## gas-phase reaction [Ga(SMe)3]2 → 2 Ga(SMe)3
a collision-limit estimate on CCSD(T)//PBE0-D3(BJ) results
remark: not checked against measurements
upper-limit estimate of log10(k∞ / s⁻¹) at T = 200 °C: 6.6
upper-limit estimate of log10(k∞ / s⁻¹) at T = 300 °C: 8.8
upper-limit estimate of log10(k∞ / s⁻¹) at T = 400 °C: 10.3

## gas-phase reaction SnCl(NH2)3 → SnCl(NH2)2 + NH2
a collision-limit estimate on ωB97M-V//PBE0-D3(BJ) results
remark: not checked against measurements
upper-limit estimate of log10(k∞ / s⁻¹) at T = 200 °C: -14.7
upper-limit estimate of log10(k∞ / s⁻¹) at T = 300 °C: -8.9
upper-limit estimate of log10(k∞ / s⁻¹) at T = 400 °C: -4.8

## gas-phase reaction BH3(OH2) → BH3 + H2O
a collision-limit estimate on PBE0-D3(BJ) results
remark: not checked against measurements
upper-limit estimate of log10(k∞ / s⁻¹) at T = 200 °C: 10.1
upper-limit estimate of log10(k∞ / s⁻¹) at T = 300 °C: 11.2
upper-limit estimate of log10(k∞ / s⁻¹) at T = 400 °C: 12.0

## gas-phase reaction CF3Cl → CF2Cl + F
a collision-limit estimate on PBE0-D3(BJ) results
remark: not checked against measurements
upper-limit estimate of log10(k∞ / s⁻¹) at T = 200 °C: -36.3
upper-limit estimate of log10(k∞ / s⁻¹) at T = 300 °C: -26.8
upper-limit estimate of log10(k∞ / s⁻¹) at T = 400 °C: -20.1